Calculated properties

O-covered Mo(110) (0.50 ML, threefold sites, 2×1), surface Mo atom (bonded to O and 10 Mo, and to N of the adsorbate; 1.1 Å below the adsorbate-free surface's top heavy atom; one of 2 alike) beside reacted HfCp(NMe2)3 (split into C9H17HfN2 (on Mo and O) and C2H6N (on Mo)), at a coverage of 0.89/nm² / RPBE ΔSCF on r2SCAN+rVV10 geometries (remark: its lab check passed, but had no case like this; other products may be lower) / core-level Mo 3d5/2 binding energy (from the Fermi level, calibrated to one measured line) 228.14 eV / core-level Mo 3d5/2 binding-energy shift (relative to the substrate's own line) 0.25 eV